Simulation summary

r²SCAN predicts that Al3BN3Sb (space group P3m1) has a lowest optical-branch frequency at the BZ center (negative for an imaginary mode) of 54.79 cm⁻¹.